Calculated properties

When the Si⁰–Ge–CH2 hop of germanium, with Ge in place of Si³⁺ and CH2 in place of oxygen, in model G of the interface between (110) silicon and SiO2 (entry path 8, Si–Si bond length 2.37 Å, Si–O–Si bond angle 130°) subjected to +4.0% strain is calculated with PET-MAD (a learned potential), the reaction energy ΔE for the diffusion step is -0.130 eV.
We ran r2SCAN (VASP, relaxed) on the Sn-for-Si substitution in layer 2 of a-Ti0.50(Si,Ge)0.50/Si0.5Ge0.5 interface sample 13 (site 1, NN: 1 Ge + 3 Si) and found that its ΔE_seg (bulk reference) is 0.04 eV, its electron barrier height shift is 0.008 eV and its excess volume introduced by the dopant is 7.38 Å³.